Calculated properties

monoclinic ZrO2 (P21/c), Nb on Zr's site, charge -1, spin 1, about C1 symmetry, nucleus: Zr with 7 O at 2.05 to 2.29 Å, 3.43 Å from the atom with the most spin / r2SCAN on HSE06 geometries (remark: hardly checked against measurements for such a metal; the isotropic part is numerically unsure by about 3 MHz; the isotropic part lacks core polarization; in a test radical the isotropic part was over 25% off the all-electron value) / isotropic ⁹¹Zr hyperfine coupling a -1.56 MHz
HZO (HfZrO4) (Pc), nitrogen–strontium complex (NO–SrHf), polar orthorhombic phase, Hf and Zr in alternate (001) planes, charge +2, spin 1/2, on the O site with 2 Hf and 1 Zr at a mean 2.11 Å, about C1 symmetry, nucleus: Zr with 7 O at 2.05 to 2.44 Å, 3.3 Å from the atom with the most spin / DD-PBE0 on HSE06 geometries (remark: the isotropic part is numerically unsure by about 3 MHz; the isotropic part lacks core polarization) / isotropic ⁹¹Zr hyperfine coupling a -14.5 MHz